DFT results

- CeRhAl4Si2 [P4/mmm], (001) surface: r2SCAN meta-GGA specific surface energy 1.08 J m⁻²